Calculated properties

| Formula | Symmetry | Method | Result |
|---|---|---|---|
| MgZn3Hg2Te6 | C2 | revM11 | calculated band gap 5.54 eV |
| Ir2Tl5 | C2/c | DFT-PBEsol | elastic Debye temperature 141.2 K |